DFT results

| Compound | Space group | Case | Functional | Typical distance from Y to the nearest Y [Å] | Typical distance from Y to the nearest Al [Å] | Typical distance from Al to the nearest Al [Å] |
|---|---|---|---|---|---|---|
| Al-Y compound Al3Y | P63/mmc, #194 | Al randomly substituted for Y, 25% of Y sites, equivalent to 6.2 per 100 total lattice sites | GGA-PBEsol | 4.06 | 2.99 | 2.76 |